formula	symmetry	system	method	remark	result
InY2Ag	No. 123	-	GGA-PBEsol	-	lowest zone-center optical phonon frequency (negative if imaginary) 87.08 1/cm
ZnAl2SeTe3	No. 1	-	r²SCAN	-	lowest zone-center optical phonon frequency (negative if imaginary) 66.09 1/cm
HfSnO4	I-4m2	-	GGA-PBEsol	-	lowest zone-center optical phonon frequency (negative if imaginary) 126.5 1/cm; average lattice thermal conductivity at room temperature 18.86 W m⁻¹ K⁻¹; lattice thermal conductivity perpendicular to the c axis at room temperature 22.97 W m⁻¹ K⁻¹; lattice contribution to the c-axis thermal conductivity at room temperature 10.63 W m⁻¹ K⁻¹; Tr(κL)/3 at room temperature with zero isotopic mass variance 19.09 W m⁻¹ K⁻¹
Ta5Hg	P4/mmm	-	r²SCAN	-	lowest zone-center optical phonon frequency (negative if imaginary) 43.32 1/cm
RbHgAlF6	No. 149	same cell size and shape as RbHgGaF6	r²SCAN	-	lowest zone-center optical phonon frequency (negative if imaginary) 53.15 1/cm
MgAuCuGa	No. 216	-	GGA-PBEsol	-	lowest zone-center optical phonon frequency (negative if imaginary) 84.48 1/cm
CsK2ScP2O8	No. 164	-	HSE	-	lowest zone-center optical phonon frequency (negative if imaginary) 50.60 1/cm
MgAuZn2	No. 139	same cell size and shape as MgPdZn2	PET-MAD-S 1.6 (machine-learned potential)	-	lowest zone-center optical phonon frequency (negative if imaginary) 109.9 1/cm
Y2ZnFe3	No. 166	-	r²SCAN	doubtful	lowest zone-center optical phonon frequency (negative if imaginary) 99.67 1/cm
ordered PtS0.6SeTe0.4	No. 156	ε_biax = -2% in the (0001) plane	r²SCAN+D3(BJ)	-	lowest zone-center optical phonon frequency (negative if imaginary) 11.78 1/cm
Ba3CaFe2O9	P-3m1	-	r²SCAN	-	lowest zone-center optical phonon frequency (negative if imaginary) -236.9 1/cm
ZnO2	Pa-3	+3% biaxial strain in the (001) plane	r²SCAN	-	lowest zone-center optical phonon frequency (negative if imaginary) 120.6 1/cm
ordered Ga0.5Al0.5Sb	No. 25	-	GGA-PBEsol	-	lowest zone-center optical phonon frequency (negative if imaginary) 43.85 1/cm
hcp Ar	-	at 2 gigapascals	PBEsol+D3(BJ)	-	lowest zone-center optical phonon frequency (negative if imaginary) 57.03 1/cm
Pb3SnO6	No. 148	-	r²SCAN	-	lowest zone-center optical phonon frequency (negative if imaginary) 64.77 1/cm
HfPd	P4/nmm	-	GGA-PBEsol	-	lowest zone-center optical phonon frequency (negative if imaginary) 106.5 1/cm